Computed values

r2SCAN run on Ca3W2N6 (space group I4/mmm), -1% biaxial strain in the (001) plane finished: lattice strain perpendicular to the (001) planes = 0.782 %
HSE06+D3 run on C16H24Cl2N2O4 (space group P-1), +2% biaxial strain in the (001) plane finished: lattice strain perpendicular to the (001) planes = -1.970 %
r2SCAN run on NiAl4 (space group I4/m), +1.2% biaxial strain in the (001) plane finished: lattice strain perpendicular to the (001) planes = -1.127 %
r2SCAN run on Mg2SnSiN4 (space group I-4), -1.5% biaxial strain in the (001) plane finished: lattice strain perpendicular to the (001) planes = 1.920 %
r2SCAN run on Au5Al (space group P4/mmm), +0.8% biaxial strain in the (001) plane finished: lattice strain perpendicular to the (001) planes = -0.842 %
r2SCAN run on TiMn2Fe5 (space group I4/mmm), -3% biaxial strain in the (001) plane (remark: doubtful) finished: lattice strain perpendicular to the (001) planes = 1.883 %
HSE06 run on Pb3MgS4 (space group P4/mmm), +2% biaxial strain in the (001) plane finished: lattice strain perpendicular to the (001) planes = -0.642 %
r2SCAN run on ZnHg4Se2Te3 (space group I-4m2), -1% biaxial strain in the (001) plane finished: lattice strain perpendicular to the (001) planes = 1.363 %